Calculated properties

formula; symmetry; theory; remark; atomic volume [Å^3/atom]
RhSb3S8; #166; r²SCAN+D3(BJ); -; 21.7
Hf3CSb; #63; MACE-MPA-0 (machine-learned potential); -; 18.0
ordered PbSnSe0.5S0.5Te; #25; MS2; -; 29.5
Pt4NiAlCo4; #65; PET-OMat-S (machine-learned potential); -; 13.2
ordered Ba0.5Sr0.5In2O4; #6; HSE; -; 15.2
Au2Ga2Sn; #194; PET-MAD-S 1.6 (machine-learned potential); -; 20.5
NbMo3WAl; #8; HSE12s; -; 15.8
DyCuOSe; #129; r²SCAN; not the ground state; 16.5
InSn5; #65; GGA-PBEsol; doubtful: it relaxed to a cell whose proportions differ from the given one's by over 8%; 26.3
ZrTeS4; #12; PET-MAD-S 1.6+D3(BJ) (machine-learned potential); -; 23.7
Zr4PdAg; P4/mmm; EAM (force field); -; 21.2
KSnFI2; #11; rVV10; -; 32.1
MnPt2Al4; R-3m; MACE-MPA-0 (machine-learned potential); -; 15.4
In2GaPBi2; #22; GGA-PBEsol; -; 31.3
ordered GeS0.5Te0.5; #11; r²SCAN; -; 25.2
ordered Ta0.5Nb1.5SnO6; #1; PBEsol0+SOC; -; 12.6